First-principles data

We ran r²SCAN on Hf5Te(001) (space group C2/m) and found that its surface energy σ is 0.91 J m⁻². We ran r²SCAN on InN3Zr4(10-10) (space group P63/mmc) and found that its surface energy σ is 1.81 J m⁻². When pyrochlore Mn2O7Y2(111) is calculated with r²SCAN (remark: may be polar), the surface energy σ is 1.45 J m⁻². When AlCu2InS2Se2(010) (space group P1) is calculated with r2SCAN+rVV10, the surface energy σ is 0.61 J m⁻². We ran r2SCAN+rVV10 on the (10-11) surface of BiSc4Te3 (space group P-6m2) and found that its surface energy σ is 0.97 J m⁻². We ran r2SCAN+rVV10 on Ta2Te3(20-1) (space group C2/m) and found that its surface energy σ is 0.19 J m⁻². When Fe3MnO5(012) (space group Cmcm) is calculated with r2SCAN+U+rVV10, the surface energy σ is 1.27 J m⁻². When Cd2HgTe3(01-14) (space group P3m1) is calculated with r2SCAN+rVV10, the surface energy σ is 0.33 J m⁻². When CdNa2S2(10-11) (space group P3m1) is calculated with r2SCAN+rVV10 (remark: may be polar), the surface energy σ is 0.43 J m⁻². We ran r²SCAN on MgNSc3(110) (space group Pm-3m) and found that its surface energy σ is 1.83 J m⁻². When Al3FeLu2(11-20) (space group R-3m) is calculated with r²SCAN, the surface energy σ is 1.63 J m⁻². We ran r²SCAN on HfIn3Pd4(116) (space group I4/mmm) and found that its surface energy σ is 1.30 J m⁻². When Cd2P4SiSn(100) (space group I-4) is calculated with r2SCAN+rVV10, the surface energy σ is 1.03 J m⁻². We ran r²SCAN on Cu2GeS2Te2Zn(120) (space group Pmn21) and found that its surface energy σ is 0.23 J m⁻². We ran r²SCAN on layered double perovskite CuLa2O6Sn(001) and found that its surface energy σ is 1.46 J m⁻². We ran r²SCAN on ordered Hf0.5Zr2.5Si2(100) (space group P4/m) and found that its surface energy σ is 2.14 J m⁻². We ran PBEsol on Ni2SiY(211) (space group Pnma) (NSP calculation) and found that its surface energy σ is 1.73 J m⁻². When the (112) surface of Ru5CuAl6 (space group Immm) is calculated with RPBE, the surface energy σ is 2.17 J m⁻². When B3Ni5(131) (space group Cmcm) (NSP calculation) is calculated with r²SCAN, the surface energy σ is 1.96 J m⁻². We ran r²SCAN on Mg3O4Sr(110) (space group Pm-3m) and found that its surface energy σ is 0.21 J m⁻². When orthorhombic O3SrZr(101) (space group Pnma) is calculated with r²SCAN, the surface energy σ is 1.26 J m⁻². When SiW2(131) (space group Fddd) is calculated with PBEsol, the surface energy σ is 3.01 J m⁻². We ran r2SCAN+rVV10 on ordered Mg0.5Hg0.5S(001) (space group P-4m2) and found that its surface energy σ is 0.37 J m⁻². When Ba7O16RbSr8(10-17) (space group C2/m) is calculated with r²SCAN, the surface energy σ is 0.64 J m⁻². When Cu3Se2TaTe2(001) (space group Cmm2) is calculated with r2SCAN+rVV10, the surface energy σ is 0.58 J m⁻². When OSc2Y2(001) (space group P4/mmm) is calculated with r2SCAN+rVV10, the surface energy σ is 1.32 J m⁻². We ran r²SCAN on AsCsNiO4(0001) (space group R-3) and found that its surface energy σ is 0.08 J m⁻². We ran PBEsol on the (100) surface of Y12Cu5Sb (space group Immm) and found that its surface energy σ is 1.17 J m⁻². We ran r²SCAN on the (0001) surface of ZrRu2 (space group P63/mmc) and found that its surface energy σ is 2.67 J m⁻². We ran r2SCAN+rVV10 on the (310) surface of In4As3Se (space group Pm-3m) and found that its surface energy σ is 0.65 J m⁻². We ran r²SCAN on monazite-type AsLaO4(021) (space group P21/c) and found that its surface energy σ is 0.72 J m⁻². We ran r²SCAN on the (0001) facet of ilmenite (FeO3Ti) and found that its surface energy σ is 0.70 J m⁻².